Simulation summary

According to r2SCAN meta-GGA, NASICON-type RbSn2P3O12 (+0.8% uniaxial strain along [0001]) has an electron effective mass m* of 0.52 m₀. According to PBE+D3(BJ), monoclinic ordered W0.5Mo0.5S0.5Se1.5 in Cm, no. 8 (remark: doubtful) has an electron effective mass m* of 0.56 m₀.